Simulation summary

| formula | space group | functional | result |
|---|---|---|---|
| Cd3ZnS2Te2 | Pmm2, no. 25 | HSE06 | theoretical widest band gap in the vicinity of the Fermi level 1.395 eV; theoretical energy gap between occupied and unoccupied states 1.395 eV |
| Sr2Pt4Ga3Si | C222, no. 21 | LDA | mean density of states in a window of roughly ±0.4 eV centred on E_F 0.453 states/eV per atom |